First-principles data

| formula | symmetry | functional | result |
|---|---|---|---|
| orthorhombic Y6Pd2In | Immm | DFT (r2SCAN) | width of hyperbolic range 0.00 eV; mean interband ε2 from 800 to 2500 nm 38 |
| monoclinic Sc5O5N | C2/m | DFT (r2SCAN) | colour CIELAB (L*) 68; colour CIELAB (a*) 10; colour CIELAB (b*) 73; colour CIELAB (C*) 74 |